Li2BeCl4 [Fd-3m] by r²SCAN => calculated band gap 6.4 eV
BeCoO2 [Pna21] by r2SCAN+U => calculated band gap 3.5 eV
Sr2SeBr2 [P-3m1] by HSE06 => calculated band gap 4.3 eV
VO2 [Pbca] by r2SCAN+U => calculated band gap 0.4 eV; vs observed: VO2 (monoclinic, P21/c): band gap = 0.7 eV (low-temperature semiconducting phase)